With r²SCAN, harmonic, we obtain for barium trisulfide [P-42_1m, no. 113] (element: Ba) an RMS displacement of Ba along one axis at 298 K (r2SCAN) of 0.114 Å.